At the PBEsol level, Ru_5 adsorbed on O-for-N substituted TiN(111) (the next N layer fully replaced by O) (most stable cluster geometry obtained, surface reaction not included) (remark: the same calculation in r2SCAN+rVV10 missed its lab check; an idealized termination) shows an energy gain per atom on clustering of isolated adatoms (positive if clustering is favorable) of 1.07 eV, an adatom detachment energy (one atom, final state an isolated adatom) of 1.86 eV, an energy per atom relative to the bulk metal of 2.99 eV and a cohesive energy per atom of the adsorbed cluster, including its bonding to the surface, vs. free atoms (positive = bound) of 4.78 eV.